orthorhombic LaN4Th3 (Cmmm) by r2SCAN meta-GGA => mean atoms-in-molecules (AIM) basin volume for La 20.4 Å^3, mean atoms-in-molecules (AIM) basin volume for Th 20.3 Å^3, mean atoms-in-molecules (AIM) basin volume for N 14.8 Å^3
monoclinic CoMgO6Si2 (C2/c) by r²SCAN+U => mean atoms-in-molecules (AIM) basin volume for Mg 4.9 Å^3, mean atoms-in-molecules (AIM) basin volume for Co 8.9 Å^3, mean atoms-in-molecules (AIM) basin volume for Si 2.8 Å^3, mean atoms-in-molecules (AIM) basin volume for O 13.8 Å^3
hexagonal B4BaRh6 (P6/mmm) by r2SCAN meta-GGA => mean atoms-in-molecules (AIM) basin volume for Ba 22.6 Å^3, mean atoms-in-molecules (AIM) basin volume for Rh 17.5 Å^3, mean atoms-in-molecules (AIM) basin volume for B 7.7 Å^3
monoclinic AuBa8Pd2Pt (P2/m) by r2SCAN meta-GGA => mean atoms-in-molecules (AIM) basin volume for Ba 43.1 Å^3, mean atoms-in-molecules (AIM) basin volume for Pd 49.2 Å^3, mean atoms-in-molecules (AIM) basin volume for Pt 49.6 Å^3, mean atoms-in-molecules (AIM) basin volume for Au 54.4 Å^3
monoclinic BiMnPd4 (C2/m) by r2SCAN meta-GGA => mean atoms-in-molecules (AIM) basin volume for Mn 11.8 Å^3, mean atoms-in-molecules (AIM) basin volume for Pd 17.1 Å^3, mean atoms-in-molecules (AIM) basin volume for Bi 19.0 Å^3
Hf4Nb2C3S3 (C2/c) by r2SCAN meta-GGA => mean atoms-in-molecules (AIM) basin volume for Hf 12.0 Å^3, mean atoms-in-molecules (AIM) basin volume for Nb 13.0 Å^3, mean atoms-in-molecules (AIM) basin volume for C 13.3 Å^3, mean atoms-in-molecules (AIM) basin volume for S 20.1 Å^3
tetragonal Mo5Ti2V (I4/mmm) by r2SCAN meta-GGA => mean atoms-in-molecules (AIM) basin volume for Ti 10.0 Å^3, mean atoms-in-molecules (AIM) basin volume for V 11.4 Å^3, mean atoms-in-molecules (AIM) basin volume for Mo 18.1 Å^3
Ca2MnIr3Si4 (P-4m2) by r2SCAN meta-GGA => mean atoms-in-molecules (AIM) basin volume for Ca 12.5 Å^3, mean atoms-in-molecules (AIM) basin volume for Mn 12.8 Å^3, mean atoms-in-molecules (AIM) basin volume for Ir 26.0 Å^3, mean atoms-in-molecules (AIM) basin volume for Si 13.0 Å^3
triclinic Cl8Co2KMg (P-1) by r²SCAN+U+rVV10 => mean atoms-in-molecules (AIM) basin volume for K 23.1 Å^3, mean atoms-in-molecules (AIM) basin volume for Mg 5.5 Å^3, mean atoms-in-molecules (AIM) basin volume for Co 12.1 Å^3, mean atoms-in-molecules (AIM) basin volume for Cl 29.6 Å^3
Sr6N3Cl2F (P-3m1) by r2SCAN meta-GGA => mean atoms-in-molecules (AIM) basin volume for Sr 18.8 Å^3, mean atoms-in-molecules (AIM) basin volume for N 22.1 Å^3, mean atoms-in-molecules (AIM) basin volume for Cl 31.2 Å^3, mean atoms-in-molecules (AIM) basin volume for F 17.3 Å^3
orthorhombic NaO4V2 (Pmmn) by r²SCAN+U => mean atoms-in-molecules (AIM) basin volume for Na 9.1 Å^3, mean atoms-in-molecules (AIM) basin volume for V 7.3 Å^3, mean atoms-in-molecules (AIM) basin volume for O 14.7 Å^3
monoclinic AtBrGa2 (C2/m) by r²SCAN+rVV10 => mean atoms-in-molecules (AIM) basin volume for Ga 21.8 Å^3, mean atoms-in-molecules (AIM) basin volume for At 54.0 Å^3, mean atoms-in-molecules (AIM) basin volume for Br 40.1 Å^3
TiPdSb (F-43m) by r2SCAN meta-GGA => mean atoms-in-molecules (AIM) basin volume for Ti 12.2 Å^3, mean atoms-in-molecules (AIM) basin volume for Pd 21.2 Å^3, mean atoms-in-molecules (AIM) basin volume for Sb 26.9 Å^3
orthorhombic Co2YZn3 (Imma) by r2SCAN meta-GGA => mean atoms-in-molecules (AIM) basin volume for Y 15.5 Å^3, mean atoms-in-molecules (AIM) basin volume for Co 15.0 Å^3, mean atoms-in-molecules (AIM) basin volume for Zn 15.6 Å^3
YMgPd5Si2 (P4/mmm) by r2SCAN meta-GGA => mean atoms-in-molecules (AIM) basin volume for Y 13.5 Å^3, mean atoms-in-molecules (AIM) basin volume for Mg 6.6 Å^3, mean atoms-in-molecules (AIM) basin volume for Pd 19.9 Å^3, mean atoms-in-molecules (AIM) basin volume for Si 14.9 Å^3
AgAuIn4 (P4/mmm) by r2SCAN meta-GGA => mean atoms-in-molecules (AIM) basin volume for Ag 22.7 Å^3, mean atoms-in-molecules (AIM) basin volume for Au 26.4 Å^3, mean atoms-in-molecules (AIM) basin volume for In 23.5 Å^3
Pt4Cu (R-3m) by r2SCAN meta-GGA => mean atoms-in-molecules (AIM) basin volume for Pt 15.6 Å^3, mean atoms-in-molecules (AIM) basin volume for Cu 10.7 Å^3
cubic EuFeH6K (F-43m) by r2SCAN meta-GGA => mean atoms-in-molecules (AIM) basin volume for K 17.4 Å^3, mean atoms-in-molecules (AIM) basin volume for Eu 20.6 Å^3, mean atoms-in-molecules (AIM) basin volume for Fe 10.8 Å^3, mean atoms-in-molecules (AIM) basin volume for H 9.2 Å^3
rhombohedral Ni4Ti3Zn (R-3m) by r2SCAN meta-GGA => mean atoms-in-molecules (AIM) basin volume for Ti 9.6 Å^3, mean atoms-in-molecules (AIM) basin volume for Ni 15.3 Å^3, mean atoms-in-molecules (AIM) basin volume for Zn 13.3 Å^3
monoclinic Ag4FSe (P21/m) by r2SCAN meta-GGA => mean atoms-in-molecules (AIM) basin volume for Ag 18.6 Å^3, mean atoms-in-molecules (AIM) basin volume for Se 26.1 Å^3, mean atoms-in-molecules (AIM) basin volume for F 13.8 Å^3
orthorhombic Fe2Mn (Cmcm) by r2SCAN meta-GGA => mean atoms-in-molecules (AIM) basin volume for Mn 12.6 Å^3, mean atoms-in-molecules (AIM) basin volume for Fe 13.3 Å^3
orthorhombic CrNbV (Imma) by r2SCAN meta-GGA => mean atoms-in-molecules (AIM) basin volume for Nb 15.9 Å^3, mean atoms-in-molecules (AIM) basin volume for V 12.6 Å^3, mean atoms-in-molecules (AIM) basin volume for Cr 14.8 Å^3
triclinic B2BaGeSe6 (P1) by r2SCAN meta-GGA => mean atoms-in-molecules (AIM) basin volume for Ba 28.3 Å^3, mean atoms-in-molecules (AIM) basin volume for Ge 15.9 Å^3, mean atoms-in-molecules (AIM) basin volume for B 7.0 Å^3, mean atoms-in-molecules (AIM) basin volume for Se 29.2 Å^3
triclinic iron titanium trioxide (P1) by r²SCAN+U => mean atoms-in-molecules (AIM) basin volume for Fe 9.4 Å^3, mean atoms-in-molecules (AIM) basin volume for Ti 6.9 Å^3, mean atoms-in-molecules (AIM) basin volume for O 12.2 Å^3
cubic CuGaIrPd (F-43m) by r2SCAN meta-GGA => mean atoms-in-molecules (AIM) basin volume for Ir 18.1 Å^3, mean atoms-in-molecules (AIM) basin volume for Pd 15.1 Å^3, mean atoms-in-molecules (AIM) basin volume for Cu 10.2 Å^3, mean atoms-in-molecules (AIM) basin volume for Ga 10.5 Å^3
tetragonal CaHf2Rh3 (P4/mmm) by r2SCAN meta-GGA => mean atoms-in-molecules (AIM) basin volume for Ca 13.6 Å^3, mean atoms-in-molecules (AIM) basin volume for Hf 12.9 Å^3, mean atoms-in-molecules (AIM) basin volume for Rh 23.6 Å^3
monoclinic I4In2LiNa (P2/m) by r²SCAN+rVV10 => mean atoms-in-molecules (AIM) basin volume for Na 10.0 Å^3, mean atoms-in-molecules (AIM) basin volume for Li 4.6 Å^3, mean atoms-in-molecules (AIM) basin volume for In 31.9 Å^3, mean atoms-in-molecules (AIM) basin volume for I 50.8 Å^3
cubic FeScZn4 (F-43m) by r2SCAN meta-GGA => mean atoms-in-molecules (AIM) basin volume for Sc 11.3 Å^3, mean atoms-in-molecules (AIM) basin volume for Fe 16.6 Å^3, mean atoms-in-molecules (AIM) basin volume for Zn 15.1 Å^3
orthorhombic NbNi4 (Imma) by r2SCAN meta-GGA => mean atoms-in-molecules (AIM) basin volume for Nb 12.3 Å^3, mean atoms-in-molecules (AIM) basin volume for Ni 11.6 Å^3
hexagonal CaIr3Si2 (P6/mmm) by r2SCAN meta-GGA => mean atoms-in-molecules (AIM) basin volume for Ca 12.9 Å^3, mean atoms-in-molecules (AIM) basin volume for Ir 21.7 Å^3, mean atoms-in-molecules (AIM) basin volume for Si 9.9 Å^3
orthorhombic dirubidium uranium hexafluoride (Cmcm) by r²SCAN+U => mean atoms-in-molecules (AIM) basin volume for Rb 25.0 Å^3, mean atoms-in-molecules (AIM) basin volume for U 15.7 Å^3, mean atoms-in-molecules (AIM) basin volume for F 15.6 Å^3
tetragonal CHf4O (I41md) by r2SCAN meta-GGA => mean atoms-in-molecules (AIM) basin volume for Hf 17.5 Å^3, mean atoms-in-molecules (AIM) basin volume for C 14.3 Å^3, mean atoms-in-molecules (AIM) basin volume for O 10.1 Å^3